First-principles data

Mg2Ge2N3Cl3 in R3, #146, under biaxial strain of +2.4% in the (10-10) plane; SevenNet-0 (machine-learned potential); energy relative to the unstrained cell 6.498 meV/atom; mean in-plane stress, positive in tension 2.536 GPa
NaLi7O4 in P-43m, #215, shear strain of +3% between the [110] and [001] directions; PET-OMat-S (machine-learned potential); energy relative to the unstrained cell 0.494 meV/atom; shear stress 0.563 GPa
Na4AsBr in I4/mmm, #139, under biaxial strain of -1% in the (001) plane; PBE; energy relative to the unstrained cell 1.270 meV/atom; mean in-plane stress, positive in tension -0.432 GPa
Al4SbP3 in P-43m, +2% uniaxial strain along [001], other dimensions held; GFN1-xTB (tight binding); energy relative to the unstrained cell 2.746 meV/atom; uniaxial stress, positive in tension 1.967 GPa
InGaSeTe in P-3m1, #164, under biaxial strain of +1% in the (0001) plane; r2SCAN+rVV10; energy relative to the unstrained cell 1.432 meV/atom; mean in-plane stress, positive in tension 0.805 GPa
zinc metasilicate in R32, #155, under uniaxial strain of -1% in the [0001] direction; rigid-ion Morse (force field); energy relative to the unstrained cell 1.199 meV/atom; uniaxial stress, positive in tension -4.311 GPa
rock-salt titanium carbide in Fm-3m, #225, under biaxial strain of +1.5% in the (001) plane; MEAM (force field); energy relative to the unstrained cell 8.447 meV/atom; mean in-plane stress, positive in tension 8.112 GPa
Ga3PO7 in R3m, #160, +3% biaxial strain in (0001), no Poisson relaxation; PET-OMAD-S (machine-learned potential); energy relative to the unstrained cell 19.83 meV/atom; mean in-plane stress, positive in tension 8.948 GPa
cobalt(II) oxide in I-4m2, #119, shear strain of +3.6% between the [110] and [001] directions; rigid-ion Morse (force field) (remark: doubtful); energy relative to the unstrained cell 3.001 meV/atom; shear stress 2.227 GPa
LaYAl2O6 in R32, -1.2% biaxial strain in the (0001) plane; PBEsol; energy relative to the unstrained cell 4.768 meV/atom; mean in-plane stress, positive in tension -5.846 GPa
K2SeBr6 in Fm-3m, +1% biaxial strain in the (001) plane; PET-OMAD-S (machine-learned potential); energy relative to the unstrained cell 0.321 meV/atom; mean in-plane stress, positive in tension 0.167 GPa
hexagonal dipotassium carbonate, under uniaxial strain of -1.5% in the [0001] direction; PBE; energy relative to the unstrained cell 0.381 meV/atom; uniaxial stress, positive in tension -0.291 GPa
Hf3Ge2 in P4/mbm, #127, uniaxial strain ∥ [110]: +3.6%, transverse dimensions constant; PET-MAD-S 1.6 (machine-learned potential); energy relative to the unstrained cell 13.43 meV/atom; uniaxial stress, positive in tension 6.233 GPa
Cd2HgS3 in I-4m2, +2% biaxial strain in the (001) plane; PBEsol; energy relative to the unstrained cell 2.685 meV/atom; mean in-plane stress, positive in tension 0.889 GPa
InGaSb2 in P3m1, #156, under biaxial strain of -3% in the (10-10) plane; LDA; energy relative to the unstrained cell 17.85 meV/atom; mean in-plane stress, positive in tension -3.105 GPa
Ta3VO10 in Pm, #6, under biaxial strain of +1.5% in the (100) plane; PBEsol; energy relative to the unstrained cell 8.063 meV/atom; mean in-plane stress, positive in tension 6.392 GPa